DFT results

Compound; Symmetry; Functional; Remark; Result
Mo3Li5O8; No. 160; r²SCAN; -; "calculated density 5.22 g/cc; energy relative to competing phases -21 meV atom⁻¹; cohesive energy per atom 5.18 eV/atom"
BaSr2IrO5; Immm; r²SCAN; the magnetic order is undecided; magnetization M 0.00 Bohr magnetons per atom